First-principles data

When the gas-phase dissociative electron attachment e⁻ + S(OH)(OEt) → S(OH)⁻ + OEt is calculated with CCSD(T)//ωB97X-D3(BJ) (remark: not checked against measurements; a structure keeps a stray imaginary mode), the thermodynamic energy threshold E_thr at 0 K is 1.17 eV.
When an O atom (bonded to 3 In and 1 Zn; 2.89 Å from the defect) at an O vacancy holding two H (charge +2; as one H on metal and a hydroxyl; the missing O was bonded to 1 In and 3 Zn; nearest metals Zn at 1.9 Å, Zn at 2.2 Å, In at 2.3 Å, Zn at 2.8 Å and Zn at 3.1 Å) in amorphous indium zinc oxide with an atomic In:Zn ratio of 1:5 is calculated with HSE06 on r2SCAN geometries (remark: such values missed their lab check; a learned potential made the glass), the ¹⁷O NMR quadrupolar coupling parameter C_Q is 3.16 MHz.
We ran DFT-HSE06 on a Si dangling bond (backed by two O and one Si) with added F near the interface of SiO2 on Si0.75Ge0.25(110) strained to Si (1.4 Å into the amorphous SiO2 from interface 1) (remark: one site in one model; shallow levels aren't counted; a lower structure may be missing) and found that its stable charge from the valence band maximum to the conduction band minimum of Si0.75Ge0.25 is 0.00 e.
We ran ωB97M-V/C-PCM//B3LYP-D4 with no outer waters and a literature proton hydration energy on the aqueous half-reaction [Ru(NH3)4(H2O)2]³⁺ + e⁻ ⇌ [Ru(NH3)4(H2O)2]²⁺ (remark: the same calculation in ωB97M-V/SMD missed its lab check) and found that its standard reduction potential vs. SHE is 0.91 V.
We ran r2SCAN+rVV10 on the etch step *HfBr2 + HBr(g) → *HfBr2-Br + H (on 1 O) (HBr splitting its H-Br bond; once the site has reacted with 2 HBr) on clean (001)-oriented slab of monoclinic HfO2 (cell area 1.06 nm²) (remark: the surface is metastable, as it has a lower form) and found that its Bader charge of the reacting Hf atom at the transition state is 2.61 e, its Bader charge of the reacting O atom at the transition state is -1.28 e, its Bader charge of the reacting Br atom at the transition state is -0.40 e and its Bader charge of the reacting H atom at the transition state is 0.35 e.
We ran DFT-HSE06 on an O vacancy with added NH near the interface of amorphous HfO2 on amorphous In2O3 (1.0 Å into the amorphous HfO2 from interface 1) (remark: one site in one model; the passivant doesn't stay bonded at the defect; its depth differs with its charge; this method missed its lab check) and found that its Fermi-contact term A_iso for N-14, atom of highest spin density, q = +3 is 30.9 MHz.
When tricarbonyl(2,3-dimethylbutadiene)ruthenium adsorbed on Si0.5Ge0.5(100)-(2×1), with one H on each dimer atom (molecular adsorption, coverage 0.82 nm⁻²) is calculated with RPBE-D3//r2SCAN+rVV10 (remark: not checked against measurements; one random arrangement of the alloy), the adsorption energy E_ads (negative = exothermic) is -0.53 eV.
We ran a collision-limit estimate on ωB97M(2)//PBE0-D3(BJ) with Lindemann falloff on the gas-phase reaction MoHCp(CO)3 → MoCp(CO)3 + H (remark: not checked against measurements) and found that its upper bound on the rate constant as log10(k/s⁻¹), 300 °C, 100 Pa N2 is -9.9.
We ran DFT-r2SCAN on polar orthorhombic (Pca21) ZrO2 with La on 3.12% of the cation sites, Al on 3.12% of the cation sites and compensating vacancies on 1.56% of the O sites (stress-free, one quasi-random Zr30LaAlO63 cell) and found that its ⟨ε^S⟩, static relative permittivity is 26.1, its static relative permittivity εr along the long axis a at constant strain is 22.9, its ε22^S (static) is 26.8 and its εc at fixed strain (static, polar axis) is 28.6.
When tetragonal (P42/nmc) Hf0.5Zr0.5O2 with Lu on 3.12% of the cation sites and Ta on 3.12% of the cation sites (stress-free, one quasi-random Hf15Zr15LuTaO64 cell) is calculated with r2SCAN+rVV10, the crystallographic density is 8.451 g/cm3 and the effective polar phonon frequency is 148 cm-1.
We ran LC-ωPBE-D3(BJ)/SMD//B3LYP-D4 with no outer waters on the reaction of [Mo(H2O)6]³⁺ with NH2OH in water to yield [Mo(NH2OH)(H2O)5]³⁺ and H2O (ligand, in any protonation state: hydroxylamine) (remark: the same calculation in ωB97M-V/SMD missed its lab check; the method's mean absolute error on like measurements is 8.8 log units) and found that its log₁₀ K_bind (25 °C) is 6.8.
When the gas-phase dissociation Ir(allyl)(CO) → Ir(CO) + allyl is calculated with CCSD(T)//ωB97X-D3(BJ) (remark: not checked against measurements), the BDE at 0 K is 3.02 eV.